Rh2TaB4 (Immm) by DFT (PBEsol) (remark: without LO-TO splitting) => highest-frequency Γ mode without LO–TO splitting 756 1/cm